Computed values

beta-Si₃N₄, Liᵢ, q = +1, defect density 1×10²⁰ cm⁻³, without phonon-carrier scattering, orientational average by PBEsol (partly with r2SCAN force constants) + T-matrix and Boltzmann transport (remark: the same calculation in r2SCAN missed its lab check on dopants that give free carriers; the defect's scattering is probably a little low; this method makes the pure crystal's conductivity far too high; a defect's relative effect may be much too large; rough, as an atom is too loosely held to be harmonic) => reduction of the lattice thermal conductivity at 300 K 14 %